{"compound": "HfPdGe", "space_group": "F-43m, cubic", "method": "PBEsol", "bulk modulus [GPa]": 150}
{"compound": "PbN3Cl", "space_group": "P21/m", "system": "+1.6% uniaxial strain along [001]", "method": "r2SCAN", "volume [Å³/atom]": 17}
{"compound": "MgMnC2O6", "space_group": "R-3", "system": "-0.5% biaxial strain in the (10-10) plane", "method": "PBEsol+DMFT", "calculated band gap [eV]": 5.0}
{"compound": "Sc2SnN", "space_group": "R-3m, rhombohedral", "method": "r2SCAN", "remark": "doubtful", "Drude plasma energy (in the basal plane) [eV]": 4.678, "Drude plasma energy (along c) [eV]": 1.982, "resistivity times mean free path, ρλ (along c) [10⁻¹⁶ Ω m²]": 63.31}
{"compound": "Al2B3P4Sb", "space_group": "R3m", "system": "on the lattice of Al2B3P4As", "method": "r2SCAN+SOC", "calculated band gap [eV]": 0.4}
{"compound": "Ag2AlAsS4", "space_group": "P1", "system": "+1.6% biaxial strain in the (001) plane", "method": "PBEsol", "longest distance from S to its first shell of neighbours [Å]": 2.669, "strain normal to the (001) plane [%]": -1.793}
{"compound": "WRu3", "space_group": "Pmm2, orthorhombic", "method": "TM", "remark": "doubtful: it includes the strain energy of another functional's geometry", "energy of formation [eV/atom]": 0.0}
{"compound": "In5Ga2As7", "space_group": "R3m", "method": "PET-OMAD-S (machine-learned potential)", "energy of formation [eV/atom]": -0.2}
{"compound": "Mg3HgS4", "space_group": "P-43m, cubic", "method": "rSCAN", "hole mass (harmonic mean over directions) [m_e]": 0.589}
{"compound": "Pd3In2", "space_group": "I4/mmm, tetragonal", "method": "SCAN+rVV10", "volume [Å³/atom]": 17}
{"compound": "Ga6PN3Sb2", "space_group": "Cm", "method": "PBEsol", "energy of formation [eV/atom]": 0.0}
{"compound": "CsCl-type RhIn", "system": "-2% biaxial strain in the (001) plane", "method": "WC", "density of states within about 0.2 eV of the Fermi level [states/eV per atom]": 0.364, "mean Fermi velocity [10⁵ m/s]": 6.128}
{"compound": "Al2HF5", "space_group": "C2, monoclinic", "method": "PBEsol", "shear modulus (Hill average) [GPa]": 55.79, "Young's modulus (Hill average) [GPa]": 109.7, "highest zone-centre vibration of the computed cell [cm⁻¹]": 1829, "energy of mixing from AlH3 and AlF3 in the R-3c structure [meV/atom]": 20.38, "Poisson's ratio (Hill average)": -0.017, "longitudinal speed of sound in a polycrystal [km/s]": 6.148}
{"compound": "GaCl", "space_group": "C2/m", "system": "+3.6% shear strain between [100] and [010]", "method": "r2SCAN+D3(BJ)", "lowest optical phonon at the zone centre (negative if imaginary) [cm⁻¹]": 61.22}
{"compound": "Hg3S2Te", "space_group": "I-4m2, tetragonal", "method": "PET-OMat-S (machine-learned potential)", "energy of formation [eV/atom]": -0.1}
{"compound": "TaRhCoMn", "space_group": "I-4m2, tetragonal", "method": "MACE-MPA-0 (machine-learned potential)", "elastic Debye temperature [K]": 337.2}